Sn substituting for P (site 1 of 5) in In3Ga5P8 [Amm2] (1 in 16) was studied in DFT (r2SCAN) (remark: doubtful), where its substitution energy equals 2.02 eV.
Within DFT (LDA), the point defect Sb(Sn) in SnTl2MgS4 [I-42m] (1 in 4) (remark: doubtful: it includes the strain energy of another functional's geometry) is found to have a substitution energy of 1.49 eV.
Re substituting for Zn (site 2 of 4) in 8H-ZnS [P63mc] (1 in 24) was studied in BEEF-vdW (remark: doubtful: it includes the strain energy of another functional's geometry), where its substitution energy equals 4.81 eV.
Ga substituting for Al (next to 3 Al, 8 Ru and 3 Ti) in Ti2Ru4PtAl3 [Cm] (1 in 9) was studied in DFT (r2SCAN), where its substitution energy equals 0.70 eV.
Within PET-MAD-S 1.6 (machine-learned potential), Si substituting for Al in Mo3Al2C [P4132] (1 in 8) is found to have a substitution energy of 0.44 eV.
The point defect Cd(Ga) (11-fold site) in Ga2Co [P21/m] (1 in 24) was studied in DFT (r2SCAN), where its substitution energy equals 0.91 eV.
Within rev-vdW-DF2, the point defect As(S) (site 4 of 4) in W3TaS8 [Imm2] (1 in 16) (remark: doubtful: it includes the strain energy of another functional's geometry) is found to have a substitution energy of 2.43 eV.
The point defect Br(Te) in ordered ZnSe0.75Te0.25 [Pmm2] (1 in 4) was studied in rVV10, where its substitution energy equals -0.08 eV.
Within hybrid DFT (HSE06), the point defect Pb(Zn) in wurtzstannite ZnCu2SiSe4 (1 in 4) is found to have a substitution energy of 1.22 eV.
Within DFT-PBEsol, the point defect Rh(V) in A15-type V3Ge (1 in 24) is found to have a substitution energy of -1.10 eV.
Within SevenNet-0 (machine-learned potential), the point defect Mn(Mg) in PtMg2 [I4/mcm] (1 in 16) is found to have a substitution energy of 1.00 eV.
Sb substituting for Te (site 2 of 2) in Ge6SSe3Te2 [P1] (1 in 8) was studied in DFT-PBEsol, where its substitution energy equals 0.74 eV.
The point defect Au(Cu) in CuIr4 [I4/m] (1 in 8) was studied in vdW-DF3-opt1 (remark: doubtful: it includes the strain energy of another functional's geometry), where its substitution energy equals 0.97 eV.
Within DFT (r2SCAN), the point defect Zn(Cu) in NiCu2AsS4 [I-42m] (1 in 8) is found to have a substitution energy of -0.66 eV.
Within hybrid DFT (HSE06), Zn substituting for In (site 2 of 3) in InGaN2 [Pm] (1 in 6) is found to have a substitution energy of 1.59 eV.
The point defect Mg(Si) in zircon (ZrSiO4) (1 in 6) was studied in DFT-PBEsol, where its substitution energy equals 7.43 eV.
Within MACE-MPA-0 (machine-learned potential), the point defect Ga(Hg) in SnHgCu2S2Te2 [Fmm2] (1 in 4) is found to have a substitution energy of -0.65 eV.
Within MS-PBEl, Hf substituting for Sc (site 1 of 4) in Sc9ZrIn2 [P4/mmm] (1 in 18) (remark: doubtful: it includes the strain energy of another functional's geometry) is found to have a substitution energy of 0.00 eV.
The point defect Pb(Sn) in stannite SnMnCu2Se4 [I-42m] (1 in 4) was studied in DFT (r2SCAN), where its substitution energy equals 0.44 eV.
Within optB88-vdW, Sn substituting for Al in ZrCu4Al [F-43m] (1 in 4) (remark: doubtful: it includes the strain energy of another functional's geometry) is found to have a substitution energy of 0.71 eV.
Within SevenNet-0 (machine-learned potential), the point defect Cr(Si) in TaSi2 [P3212] (1 in 18) is found to have a substitution energy of 0.62 eV.
Within hybrid DFT (HSE06), the point defect O(N) (next to 3 Mo and 3 Zr) in MoZrN2 [Pnma] (1 in 16) is found to have a substitution energy of -1.22 eV.
Zn substituting for Al in PtPdAl [Pnma] (1 in 8) was studied in r2SCAN+SOC (remark: doubtful: it includes the strain energy of another functional's geometry), where its substitution energy equals 1.14 eV.
Co substituting for Cr in CrGa4 [R-3m] (1 in 5) was studied in PET-OMat-S (machine-learned potential), where its substitution energy equals -0.21 eV.
Nb substituting for Ta in TaIr2 [Pnma] (1 in 8) was studied in DFT (r2SCAN), where its substitution energy equals 0.23 eV.
Ir substituting for Si in C54 TiSi2 [Fddd] (1 in 24) was studied in r2SCAN+D3(BJ)-ATM, where its substitution energy equals 0.95 eV.
Within DFT (r2SCAN), the point defect Ti(V) (site 1 of 2) in V2ZrCaO8 [I-4m2] (1 in 6) is found to have a substitution energy of 1.25 eV.
The point defect Ni(Sn) in alpha-Sn (1 in 32) was studied in DFT (LDA) (remark: doubtful), where its substitution energy equals 1.73 eV.
Within OFR2, the point defect Si(C) in AuIrSr2C [P4/mmm] (1 in 6) (remark: doubtful: it includes the strain energy of another functional's geometry) is found to have a substitution energy of 1.34 eV.
Within PET-MAD-S 1.6 (machine-learned potential), Bi substituting for Sb in BaSrAgSb [F-43m] (1 in 8) is found to have a substitution energy of 0.30 eV.
Within GAM, P substituting for Se (site 1 of 2) in Pd5Se4 [P21/c] (1 in 16) (remark: doubtful: it includes the strain energy of another functional's geometry) is found to have a substitution energy of 0.30 eV.
The point defect Sc(Fe) in ε-Fe (1 in 36) was studied in DFT (r2SCAN) (remark: doubtful: the cells may be in different spin or electronic states, so their differences needn't come from the stated change), where its substitution energy equals -16.74 eV.